Calculated properties

IrPdZnIn (F4̄3m, cubic), 193Ir Mössbauer spectrum / r2SCAN / Ir isomer shift relative to Ir metal: -1.06 mm/s / quadrupole splitting ΔEQ of Ir: 0.00 mm/s
LaMnIrGe₂ (I4̄m2, tetragonal), 193Ir Mössbauer spectrum / r2SCAN / Ir isomer shift relative to Ir metal: -0.39 mm/s
SrScIr₄ (F4̄3m, cubic), 193Ir Mössbauer spectrum / r2SCAN / Ir isomer shift relative to Ir metal: 1.15 mm/s
Cr₄RuIr (F4̄3m, cubic), 193Ir Mössbauer spectrum / r2SCAN / Ir isomer shift relative to Ir metal: 0.65 mm/s / quadrupole splitting ΔEQ of Ir: 0.00 mm/s
Mg₃Ir₃Ga₂B (P6̄2m, hexagonal), 193Ir Mössbauer spectrum / r2SCAN / Ir isomer shift relative to Ir metal: -0.49 mm/s
Sr₈IrGa₂ (C2/m, monoclinic), 193Ir Mössbauer spectrum / r2SCAN / Ir isomer shift relative to Ir metal: 1.69 mm/s
La₂IrZn₂ (C2/m, monoclinic), 193Ir Mössbauer spectrum / r2SCAN / Ir isomer shift relative to Ir metal: 2.01 mm/s
Zr₂Ir₂Al (Immm, orthorhombic), 193Ir Mössbauer spectrum / r2SCAN / Ir isomer shift relative to Ir metal: 1.49 mm/s
NbNi₂Ir (Pmmn, orthorhombic), 193Ir Mössbauer spectrum / r2SCAN / Ir isomer shift relative to Ir metal: 1.31 mm/s
MnFeIrSi (F-43m), 193Ir Mössbauer spectrum / r2SCAN / Ir isomer shift relative to Ir metal: 0.45 mm/s
Na₂IrF₆ (P4₂/mnm, tetragonal), 193Ir Mössbauer spectrum / r2SCAN / Ir isomer shift relative to Ir metal: -1.65 mm/s
ThMgIr₄ (F4̄3m, cubic), 193Ir Mössbauer spectrum / r2SCAN / Ir isomer shift relative to Ir metal: 0.98 mm/s
Y3IrSn3 (C2/m), 193Ir Mössbauer spectrum / r2SCAN / Ir isomer shift relative to Ir metal: 0.23 mm/s
Y₃Ni₂IrIn₃ (P6̄2m, hexagonal), 193Ir Mössbauer spectrum / r2SCAN / Ir isomer shift relative to Ir metal: 0.53 mm/s
Mo₃IrB₃ (Cmcm, orthorhombic), 193Ir Mössbauer spectrum / r2SCAN / Ir isomer shift relative to Ir metal: 0.70 mm/s
Ca₂Ni₃IrAs₄ (P4̄m2, tetragonal), 193Ir Mössbauer spectrum / r2SCAN / Ir isomer shift relative to Ir metal: -0.66 mm/s